We ran RPBE ΔSCF on r2SCAN+rVV10 geometries on a surface Ir atom (bonded to 9 Ir, and to Al of the adsorbate; 1.2 Å below the adsorbate-free surface's top heavy atom) beside reacted AlHMe2 (split into CH3Al (on Ir and O), H (on Ir) and CH3 (on O)) on Ir(111)-(2×2)-O (θ = 1/4, fcc sites) (θ = 0.98 nm⁻²) (remark: its lab check passed, but had no case like this; other products may be lower) and found that its Ir 4f7/2 binding energy (referenced to the Fermi level, calibrated to one measured line) is 60.40 eV and its Ir 4f7/2 binding energy shift relative to the substrate peak is -0.40 eV.